| crystal | system | functional | shortest bond from adsorbate Cl to surface Sc [Å] | longest Sc-C bond length within the adsorbate [Å] | longest C-C bond length within the adsorbate [Å] | Sc-Cl bond length within the adsorbate [Å] |
|---|---|---|---|---|---|---|
| ScCp2Cl adsorbed on Al/Sc-terminated Al3Sc(111) precovered with 10.3 H per nm² | periodic surface cell of 2.03 square nanometres | rev-vdW-DF2 | 2.61 | 2.49 | 1.42 | 2.50 |